Computed values

Task: estimate the r2SCAN+D3(BJ)-ATM result for RhInLi₂O₄ [P2/m, #10].
Answer: average high-frequency dielectric constant 4.833 and zero-frequency electronic refractive index (directional average) 2.198